Calculated properties

KNaH2 (P4/mmm) was studied in DFT (PBE), where its incompressibility equals 18 GPa.